Simulation summary

Q: What does r2SCAN meta-GGA give for the neutral v_N defect in Co2NTa4 in Fd-3m?
A: The energy of a vacancy of the most electronegative element is 4.18 eV and the change of the net moment by a vacancy is 0.44 μB.